Relaxed structures from a DFT study of these cases:
- a 2-atom Pd cluster on bare GaAs(110)
- a single Pd adatom on bare GaAs(110)
- a 3-atom Pd cluster on bare GaAs(110)
- a 4-atom Pd cluster on bare GaAs(110)
- a 5-atom Pd cluster on bare GaAs(110)
- a 6-atom Pd cluster on bare GaAs(110)

They can include metastable forms and reference structures, such as a clean host or a free molecule. Learned potentials proposed many of the starting structures, and made any amorphous part.

A slab (As30Ga30Pd6), relaxed in r2SCAN+rVV10 with the first 24 atoms held:
66
Lattice="11.9803 0 0 0 11.2952 0 0 0 27" pbc="T T F"
As 1.997 1.584 2
As 5.99 1.584 2
As 9.984 1.584 2
As 1.997 7.231 2
As 5.99 7.231 2
As 9.984 7.231 2
Ga 0 0.396 2.671
Ga 3.993 0.396 2.671
Ga 7.987 0.396 2.671
Ga 0 6.044 2.671
Ga 3.993 6.044 2.671
Ga 7.987 6.044 2.671
Ga 1.997 2.787 4.159
Ga 5.99 2.787 4.159
Ga 9.984 2.787 4.159
As 0 4.21 4.238
As 3.993 4.21 4.238
As 7.987 4.21 4.238
Ga 1.997 8.434 4.159
Ga 5.99 8.434 4.159
Ga 9.984 8.434 4.159
As 0 9.858 4.238
As 3.993 9.858 4.238
As 7.987 9.858 4.238
As 2.013 1.376 6.199
As 6.019 1.394 6.232
As 9.97 1.401 6.217
Ga 3.987 5.696 6.2
Ga 8 5.681 6.215
Ga 11.95 5.665 6.215
As 1.965 7.093 6.236
As 5.987 7.092 6.244
Ga 11.964 11.286 6.231
As 9.985 7.125 6.254
Ga 7.986 11.22 6.274
Ga 4.024 11.256 6.255
As 4.025 4.161 8.102
Ga 1.955 2.764 8.198
Ga 9.974 2.82 8.231
As 0.007 4.223 8.171
As 8.053 4.295 8.211
Ga 6.109 2.803 8.251
Ga 1.892 8.487 8.275
As 3.962 9.847 8.287
As 7.933 9.755 8.3
As 11.915 9.965 8.292
Ga 5.914 8.29 8.427
Ga 10.007 8.397 8.4
Ga 4.205 6.178 9.572
Ga 7.966 0.345 9.823
Ga 3.94 0.441 9.816
Ga 11.968 0.526 9.898
Ga 0.251 5.87 9.959
Pd 2.432 4.31 10.211
Ga 8.318 5.814 10.2
Pd 5.378 4.009 10.375
As 5.981 1.542 10.529
As 2.003 1.729 10.509
As 9.876 1.685 10.453
As 10.28 7.199 10.527
As 2.44 7.628 10.537
Pd 8.038 3.383 10.835
As 6.315 7.358 10.825
Pd 4.242 6.161 11.944
Pd 1.489 6.064 12.02
Pd 6.82 5.453 12.148

A slab (As30Ga30Pd6), relaxed in r2SCAN+rVV10 with the first 24 atoms held:
66
Lattice="11.9803 0 0 0 11.2952 0 0 0 27" pbc="T T F"
As 1.997 1.584 2
As 5.99 1.584 2
As 9.984 1.584 2
As 1.997 7.231 2
As 5.99 7.231 2
As 9.984 7.231 2
Ga 0 0.396 2.671
Ga 3.993 0.396 2.671
Ga 7.987 0.396 2.671
Ga 0 6.044 2.671
Ga 3.993 6.044 2.671
Ga 7.987 6.044 2.671
Ga 1.997 2.787 4.159
Ga 5.99 2.787 4.159
Ga 9.984 2.787 4.159
As 0 4.21 4.238
As 3.993 4.21 4.238
As 7.987 4.21 4.238
Ga 1.997 8.434 4.159
Ga 5.99 8.434 4.159
Ga 9.984 8.434 4.159
As 0 9.858 4.238
As 3.993 9.858 4.238
As 7.987 9.858 4.238
Ga 3.962 0.03 6.213
Ga 8.036 0.019 6.248
As 1.946 1.405 6.23
As 5.995 1.411 6.232
Ga 8.006 5.647 6.217
Ga 0.028 5.662 6.218
As 5.985 7.024 6.195
As 10.006 7.047 6.212
As 1.994 7.109 6.209
Ga 11.935 11.27 6.181
As 10.011 1.477 6.269
Ga 3.967 5.635 6.251
Ga 5.988 8.471 8.143
As 8.019 9.799 8.137
As 3.99 9.87 8.125
Ga 1.956 8.54 8.222
As 11.924 9.891 8.175
Ga 9.989 8.376 8.269
As 0.296 4.428 8.356
As 7.862 4.447 8.391
As 3.377 4.583 8.415
Ga 1.485 2.151 8.547
Ga 6.014 2.264 8.522
Ga 10.7 2.272 8.568
Pd 5.596 4.696 9.315
Pd 10.031 4.666 9.411
Pd 8.421 2.312 9.576
Pd 3.736 2.481 9.622
Ga 11.955 0.371 9.849
Ga 0.172 6.262 9.946
Ga 3.792 6.52 9.955
Pd 7.783 5.982 10.257
Ga 7.99 10.893 10.29
Ga 4.079 11.023 10.256
As 9.911 7.077 10.38
As 5.95 7.639 10.445
As 1.877 7.766 10.617
Pd 6.096 1.155 10.72
As 2.16 1.066 10.972
As 9.843 0.92 11.132
Ga 6.732 3.575 11.232
As 5.975 9.939 11.65

A slab (As30Ga30Pd6), relaxed in PBEsol with the first 24 atoms held:
66
Lattice="11.9803 0 0 0 11.2952 0 0 0 27" pbc="T T F"
As 1.997 1.584 2
As 5.99 1.584 2
As 9.984 1.584 2
As 1.997 7.231 2
As 5.99 7.231 2
As 9.984 7.231 2
Ga 0 0.396 2.671
Ga 3.993 0.396 2.671
Ga 7.987 0.396 2.671
Ga 0 6.044 2.671
Ga 3.993 6.044 2.671
Ga 7.987 6.044 2.671
Ga 1.997 2.787 4.159
Ga 5.99 2.787 4.159
Ga 9.984 2.787 4.159
As 0 4.21 4.238
As 3.993 4.21 4.238
As 7.987 4.21 4.238
Ga 1.997 8.434 4.159
Ga 5.99 8.434 4.159
Ga 9.984 8.434 4.159
As 0 9.858 4.238
As 3.993 9.858 4.238
As 7.987 9.858 4.238
Ga 11.976 0.067 6.213
As 9.904 1.348 6.165
Ga 4.074 5.662 6.206
Ga 11.973 5.693 6.167
As 2.039 7.027 6.175
Ga 3.954 11.275 6.239
As 2.006 1.447 6.257
As 5.969 1.424 6.252
Ga 8.019 5.665 6.25
As 6.031 7.118 6.268
As 9.987 7.12 6.263
Ga 7.904 11.202 6.298
As 0.028 4.216 8.047
Ga 10.031 2.773 8.112
As 0.021 9.774 8.137
As 4.049 4.293 8.182
Ga 5.956 2.78 8.335
Ga 2.058 2.885 8.269
As 7.961 4.223 8.269
Ga 1.817 8.057 8.364
As 7.975 9.811 8.385
As 4.386 10.338 8.448
Ga 6.022 8.285 8.472
Ga 9.982 8.322 8.46
Pd 2.096 10.429 9.477
Pd 3.871 8.241 9.709
Ga 7.717 0.448 9.879
Ga 7.843 6.088 10.01
Ga 11.859 5.33 10.222
Ga 3.947 5.659 10.216
Ga 3.871 0.69 10.282
Pd 9.568 4.286 10.281
Ga 0.165 0.371 10.446
As 9.775 1.736 10.354
Pd 11.81 9.137 10.487
As 10.064 7.074 10.629
As 5.952 1.885 10.666
As 2.208 2.469 10.738
As 1.712 7.239 10.771
As 5.836 7.088 10.854
Pd 11.829 2.756 11.083
Pd 1.959 4.787 11.345

A slab (As30Ga30Pd6), relaxed in rev-vdW-DF2 with the first 24 atoms held:
66
Lattice="11.9803 0 0 0 11.2952 0 0 0 27" pbc="T T F"
As 1.997 1.584 2
As 5.99 1.584 2
As 9.984 1.584 2
As 1.997 7.231 2
As 5.99 7.231 2
As 9.984 7.231 2
Ga 0 0.396 2.671
Ga 3.993 0.396 2.671
Ga 7.987 0.396 2.671
Ga 0 6.044 2.671
Ga 3.993 6.044 2.671
Ga 7.987 6.044 2.671
Ga 1.997 2.787 4.159
Ga 5.99 2.787 4.159
Ga 9.984 2.787 4.159
As 0 4.21 4.238
As 3.993 4.21 4.238
As 7.987 4.21 4.238
Ga 1.997 8.434 4.159
Ga 5.99 8.434 4.159
Ga 9.984 8.434 4.159
As 0 9.858 4.238
As 3.993 9.858 4.238
As 7.987 9.858 4.238
As 9.943 1.359 6.186
Ga 11.964 5.648 6.22
Ga 4.069 5.684 6.224
As 2.003 7.024 6.197
Ga 0.013 0.013 6.304
As 5.968 1.415 6.284
As 2.009 1.472 6.348
Ga 8.003 5.652 6.303
As 6.026 7.145 6.305
As 9.983 7.096 6.251
Ga 7.938 11.232 6.299
Ga 3.951 11.256 6.341
Ga 10.064 2.725 8.2
As 0.008 4.245 8.179
As 4.084 4.32 8.232
Ga 1.847 8.334 8.263
Ga 5.988 2.766 8.379
Ga 2.059 2.927 8.428
As 8.01 4.198 8.372
Ga 10.006 8.359 8.393
As 3.891 9.819 8.385
As 7.975 9.833 8.358
As 11.931 9.934 8.424
Ga 5.93 8.419 8.477
Ga 7.832 0.367 9.983
Ga 4.089 5.668 10.3
Ga 7.912 6.025 10.251
Pd 2.303 10.107 10.321
As 9.955 1.558 10.434
Ga 11.62 5.25 10.415
Ga 3.846 0.643 10.482
Pd 9.385 4.042 10.586
As 10.1 7.231 10.639
As 1.433 7.443 10.626
As 5.997 1.796 10.692
As 5.966 7.351 10.719
Ga 0.477 0.393 10.832
Pd 11.69 9.243 10.904
As 2.349 2.687 10.966
Pd 11.911 2.788 11.311
Pd 1.934 5.066 11.357
Pd 3.629 7.839 11.406

A slab (As30Ga30Pd6), relaxed in PBEsol with the first 24 atoms held:
66
Lattice="11.9803 0 0 0 11.2952 0 0 0 27" pbc="T T F"
As 1.997 1.584 2
As 5.99 1.584 2
As 9.984 1.584 2
As 1.997 7.231 2
As 5.99 7.231 2
As 9.984 7.231 2
Ga 0 0.396 2.671
Ga 3.993 0.396 2.671
Ga 7.987 0.396 2.671
Ga 0 6.044 2.671
Ga 3.993 6.044 2.671
Ga 7.987 6.044 2.671
Ga 1.997 2.787 4.159
Ga 5.99 2.787 4.159
Ga 9.984 2.787 4.159
As 0 4.21 4.238
As 3.993 4.21 4.238
As 7.987 4.21 4.238
Ga 1.997 8.434 4.159
Ga 5.99 8.434 4.159
Ga 9.984 8.434 4.159
As 0 9.858 4.238
As 3.993 9.858 4.238
As 7.987 9.858 4.238
Ga 7.976 0.039 6.23
Ga 11.964 0.034 6.208
As 1.996 1.453 6.25
Ga 4.022 5.61 6.246
Ga 11.974 5.684 6.172
As 2.03 7.024 6.195
As 6.005 7.056 6.245
As 9.956 7.057 6.195
Ga 4 0.012 6.285
As 5.985 1.485 6.278
As 9.971 1.464 6.261
Ga 7.984 5.59 6.275
As 11.815 4.347 8.248
Ga 2.015 8.403 8.209
Ga 10.054 8.481 8.177
As 7.961 9.841 8.193
As 0.085 9.923 8.175
Ga 1.911 2.994 8.272
As 3.986 4.268 8.317
Ga 5.988 8.385 8.326
As 4.032 9.856 8.291
Ga 5.992 2.829 8.385
As 8.027 4.252 8.355
Ga 9.912 2.625 8.458
Pd 1.827 0.58 8.812
Ga 4.072 6.161 9.84
Ga 11.973 6.208 9.797
Ga 7.792 0.37 9.851
Pd 0.052 2.444 9.948
Ga 7.993 6.202 9.85
Ga 3.969 0.474 10.157
Pd 9.708 10.095 10.215
Pd 2.579 9.72 10.387
As 10.031 7.487 10.514
Ga 11.924 11.214 10.489
As 5.973 1.712 10.581
As 2.008 7.275 10.568
As 6.016 7.374 10.584
As 9.822 1.417 10.747
As 2.073 1.721 11.228
Pd 0.067 8.862 11.249
Pd 1.464 11.058 12.369

A slab (As30Ga30Pd6), relaxed in rev-vdW-DF2 with the first 24 atoms held:
66
Lattice="11.9803 0 0 0 11.2952 0 0 0 27" pbc="T T F"
As 1.997 1.584 2
As 5.99 1.584 2
As 9.984 1.584 2
As 1.997 7.231 2
As 5.99 7.231 2
As 9.984 7.231 2
Ga 0 0.396 2.671
Ga 3.993 0.396 2.671
Ga 7.987 0.396 2.671
Ga 0 6.044 2.671
Ga 3.993 6.044 2.671
Ga 7.987 6.044 2.671
Ga 1.997 2.787 4.159
Ga 5.99 2.787 4.159
Ga 9.984 2.787 4.159
As 0 4.21 4.238
As 3.993 4.21 4.238
As 7.987 4.21 4.238
Ga 1.997 8.434 4.159
Ga 5.99 8.434 4.159
Ga 9.984 8.434 4.159
As 0 9.858 4.238
As 3.993 9.858 4.238
As 7.987 9.858 4.238
Ga 11.972 5.694 6.195
As 2.029 7.051 6.249
As 9.955 7.085 6.246
Ga 7.98 0.022 6.271
Ga 11.967 0.001 6.262
As 1.991 1.454 6.29
As 5.984 1.479 6.315
As 9.979 1.463 6.306
Ga 4.016 5.609 6.279
Ga 7.989 5.588 6.31
As 6.005 7.067 6.288
Ga 3.995 11.288 6.327
Ga 1.905 2.98 8.342
As 11.814 4.34 8.278
Ga 2.012 8.399 8.327
Ga 10.052 8.477 8.295
As 0.082 9.939 8.286
As 7.959 9.853 8.28
As 8.032 4.246 8.411
As 3.986 4.267 8.373
Ga 5.983 8.38 8.411
As 4.023 9.874 8.393
Ga 9.926 2.605 8.546
Ga 5.991 2.812 8.457
Pd 1.838 0.581 8.987
Ga 11.973 6.129 9.934
Ga 7.783 0.357 10.003
Ga 4.079 6.111 9.985
Ga 7.982 6.154 9.993
Pd 0.069 2.475 10.103
Ga 3.983 0.483 10.341
Pd 9.691 10.081 10.429
As 10.039 7.447 10.646
Pd 2.609 9.712 10.591
As 5.986 1.764 10.717
As 2.002 7.236 10.704
As 6.013 7.384 10.714
Ga 11.919 11.225 10.674
As 9.806 1.464 10.902
As 2.103 1.794 11.424
Pd 0.07 8.865 11.479
Pd 1.481 11.111 12.575
